Calculated properties

| formula | symmetry | functional | result |
|---|---|---|---|
| YMnCrO6 | P-31c | r2SCAN+U | field gradient Vzz (Y) -3.06 ×10²¹ V/m²; field gradient's asymmetry (Y) 0.00; field gradient Vzz (Mn) 0.42 ×10²¹ V/m²; field gradient's asymmetry (Mn) 0.00; quadrupole coupling size (Mn) 3.36 MHz; highest NQR line (Mn) 1.01 MHz |
| double perovskite Ca3O6Re | - | DFT (r2SCAN) | sizes of spin moments (with spin-orbit coupling, Re) 0.39 μB |